First-principles data

Within HSE06 on r2SCAN geometries, a Ga atom (neighbours O at 1.82, 1.84, 1.86 and 1.89 Å; nearest metal Ga at 2.84 Å; 2.54 Å from the defect) at interstitial H (charge 0; as H on metal; nearest metals Ga at 2.0 Å, Ga at 2.1 Å, Ga at 2.3 Å, Ga at 2.5 Å and Ga at 3.0 Å) in amorphous Ga-Zn mixed oxide with a molar Ga-to-Zn ratio of 5:1 (remark: a learned potential made the glass; this method's Ga and In couplings were 30 to 70% too small in two measured radicals; the isotropic part lacks core polarization; this form is never the stable one in HSE06) is found to have a ⁶⁹Ga Fermi-contact hyperfine constant of -35.5 MHz, a smallest-magnitude ⁶⁹Ga A-tensor principal value of -34.6 MHz, a principal ⁶⁹Ga hyperfine coupling constant of intermediate magnitude of -34.6 MHz and a largest-magnitude principal component of the gallium-69 hyperfine interaction of -37.3 MHz.
Within r2SCAN+rVV10, a near-interface Si dangling bond with three O back-bonds at SiO2/Si-strained Si0.75Ge0.25(110) (4.3 Å into the amorphous SiO2 from interface 2, total charge 0, reaction: Si• + HF → Si-F + H) (remark: one path at one site in one model; not checked against measurements) is found to have an energy of the initial state with respect to the neutral dangling bond plus free HF of -0.25 eV, an apparent activation energy relative to the separated neutral dangling bond and gas-phase HF of 0.47 eV, a final-state energy on the reaction path, measured from the unreacted neutral dangling bond and isolated HF of -1.21 eV and a reaction energy for infinitely separated reactants and products of -1.10 eV.
Within r2SCAN, a-InGaZnO (In:Ga:Zn = 3:1:2) with one O atom replaced by F (oxygen site, original nearest neighbors: Ga 1.80 Å, In 2.07 Å, In 2.24 Å) (remark: a learned potential made the glass; not checked against measurements; one site in one model; in a larger cell the conduction band may take its electrons; the ion has left its site, so it's more like an interstitial near a neutral vacancy) is found to have a (-1/+1) charge transition level below the CBM of -0.87 eV.
Within PBEsol, Bi_C in carbon (Fd-3m, no. 227) (net charge +1 e) (remark: from a small supercell, whose images affect the defect strongly) is found to have a Bi–C distance to the 4 nearest C neighbors of 1.92 Å and a k_stretch(Bi–C) for the 4 nearest C atoms of 33.2 eV/Å².